{"formula": "GeSnC", "sg": "P2/c", "xc": "DFT (PBEsol)", "total-energy difference E − E(ordered I41md) [meV atom⁻¹]": -91.54}